First-principles data

[RPBE] Au7Hf2Y (#129), (001) surface plane: non-dissociative H2O adsorption energy with the RPBE functional = -0.12 eV
[RPBE] Ag6Au17Ni (#189), (0001) surface plane: non-dissociative H2O adsorption energy with the RPBE functional = -0.11 eV
[RPBE] ZrZnAl2 (P4/mmm), (111) surface: non-dissociative H2O adsorption energy with the RPBE functional = -0.43 eV
[RPBE] La2PbSb2Te3 (#129), (001) surface plane: non-dissociative H2O adsorption energy with the RPBE functional = -0.09 eV